Calculated properties

According to r²SCAN, S migration by the interstitial mechanism in Ta (Im-3m) (at the highest saddle for diffusion in three dimensions, S next to 8 Ta) has a minimum S-Ta distance of 2.30 Å, a d(S–nearest ideal Ta site) of 1.85 Å and a jump length of S of 1.65 Å.